Relaxed structures from a DFT study of these cases:
- bulk tetragonal (P4mm) PbZr0.5Ti0.5O3; ordered alloy, stress-free
- bulk fcc Ni; stress-free
- a shorted capacitor of tetragonal (P4mm) PbZr0.5Ti0.5O3 (001) between Ni(001) electrodes; 17 cation planes thick, ending in (Zr,Ti)O2, ordered alloy, fcc Ni strained to fit the film, abrupt single-domain model

They can include metastable forms, forms that only their symmetry keeps from distorting, and reference structures, such as a clean host or a free molecule. Many lattices were held, and may come from another functional. Learned potentials proposed many of the starting structures, and made any amorphous part.

A periodic stack of film and electrode (30 Ni, 52 O, 16 Pb, 9 Ti and 9 Zr atoms, net moment 21.1 μB), relaxed in r2SCAN+rVV10 with its third lattice vector free:
116
Lattice="5.6398 0 0 0 5.6398 0 0.564 1.6919 46.1475" pbc="T T T"
Pb 2.821 2.817 0.053
Pb 0.001 5.636 0.055
O 1.281 1.369 1.706
O 4.194 1.538 1.707
O 1.45 4.096 1.706
O 4.363 4.265 1.708
Ti 5.642 2.816 2.042
Zr 2.822 5.637 1.968
O 5.643 2.815 3.822
O 2.823 5.635 3.971
Pb 2.823 2.815 4.289
Pb 5.643 5.635 4.289
O 1.364 1.453 5.913
O 4.281 1.453 5.913
O 1.364 4.176 5.913
O 4.281 4.176 5.912
Zr 2.823 5.635 6.169
Ti 5.643 2.815 6.254
O 5.643 2.815 8.033
O 2.823 5.635 8.184
Pb 2.823 2.815 8.502
Pb 5.643 5.635 8.502
O 1.364 1.453 10.122
O 4.281 1.453 10.122
O 1.364 4.176 10.122
O 4.281 4.176 10.122
Zr 2.823 5.635 10.376
Ti 5.643 2.815 10.463
O 5.643 2.815 12.242
O 2.823 5.635 12.393
Pb 2.823 2.815 12.712
Pb 5.643 5.635 12.712
O 1.364 1.453 14.331
O 4.281 1.453 14.331
O 1.364 4.176 14.331
O 4.281 4.176 14.331
Zr 2.823 5.635 14.585
Ti 5.643 2.815 14.672
O 5.643 2.815 16.45
O 2.823 5.635 16.603
Pb 2.823 2.815 16.922
Pb 5.643 5.635 16.922
O 1.364 1.453 18.542
O 4.281 1.453 18.543
O 1.364 4.176 18.542
O 4.281 4.176 18.542
Zr 2.823 5.635 18.797
Ti 5.643 2.815 18.884
O 5.643 2.815 20.662
O 2.823 5.635 20.814
Pb 2.823 2.815 21.133
Pb 5.643 5.635 21.133
O 1.364 1.453 22.753
O 4.281 1.453 22.753
O 1.364 4.176 22.753
O 4.281 4.176 22.753
Zr 2.823 5.635 23.007
Ti 5.643 2.815 23.096
O 5.643 2.815 24.875
O 2.823 5.635 25.024
Pb 2.823 2.815 25.336
Pb 5.643 5.635 25.336
O 1.331 1.432 26.951
O 4.258 1.488 26.952
O 1.387 4.146 26.951
O 4.313 4.201 26.951
Zr 2.822 5.637 27.213
Ti 5.642 2.818 27.298
O 5.643 2.819 29.115
O 2.82 5.642 29.231
Pb 2.823 2.82 29.462
Pb 5.642 5.644 29.462
O 4.589 1.153 31.197
O 1.673 1.774 31.198
O 3.968 3.874 31.198
O 1.05 4.497 31.198
Ti 5.641 2.825 31.357
Zr 2.821 5.643 31.459
Ni 1.686 2.155 33.209
Ni 3.952 3.503 33.211
Ni 0.667 4.518 33.213
Ni 4.968 6.773 33.208
Ni 2.814 5.648 33.79
Ni 5.636 2.827 34.924
Ni 3.419 1.808 35.022
Ni 2.213 3.844 35.022
Ni 4.616 5.048 35.024
Ni 1.013 6.251 35.027
Ni 2.824 5.651 36.639
Ni 1.675 2.245 36.704
Ni 3.942 3.402 36.703
Ni 0.568 4.506 36.688
Ni 5.055 6.804 36.705
Ni 4.508 5.106 38.349
Ni 1.134 6.188 38.35
Ni 3.365 1.697 38.408
Ni 5.62 2.844 38.363
Ni 2.245 3.951 38.352
Ni 1.581 2.304 40.033
Ni 3.983 3.495 40.035
Ni 2.769 5.547 40.039
Ni 5.168 6.734 40.034
Ni 0.556 4.521 40.119
Ni 3.376 1.702 41.288
Ni 5.5 2.793 41.812
Ni 2.282 3.819 41.817
Ni 4.47 5.217 41.817
Ni 1.253 6.25 41.817
O 5.12 2.905 43.682
O 2.176 3.434 43.687
O 4.592 5.598 43.685
O 1.645 6.127 43.684
Zr 3.384 1.695 43.891
Ti 0.564 4.514 44.059
O 0.564 4.513 45.824
O 3.386 1.691 45.872
